First-principles data

Within CCSD(T)//ωB97X-D3(BJ), dissociative electron capture by gaseous GeH₂F₂ to give GeH₂F⁻ and atomic fluorine (remark: not checked against measurements) is found to have a 0 K thermochemical limit for the reaction of 3.58 eV.
the gas-phase dissociative electron attachment e⁻ + InMe2(NSi2H6) → InMe(NSi2H6) + CH3⁻ was studied in CCSD(T)//ωB97X-D3(BJ) (remark: not checked against measurements), where its 0 K thermochemical limit for the reaction equals 2.65 eV.
dissociative electron capture by gaseous InFBr to give InBr⁻ and atomic fluorine was studied in r2SCAN-D4//ωB97X-D3(BJ) (remark: not checked against measurements), where its 0 K thermochemical limit for the reaction equals 2.31 eV.
Within PBE0-D3(BJ)//ωB97X-D3(BJ), dissociative electron capture by gaseous TaF(OH) to give Ta(OH)⁻ and atomic fluorine (remark: not checked against measurements; a ground state's spin is unsure) is found to have a 0 K thermochemical limit for the reaction of 6.18 eV.